Simulation summary

Ge2 Hf3 N8 Si1 (Pm, no. 6) was studied in LAK (remark: doubtful: it includes the strain energy of another functional's geometry), where its GeSi₂N₄–GeHf₂N₄ mixing energy (P21/m endmembers as reference) equals 75.6 meV/atom.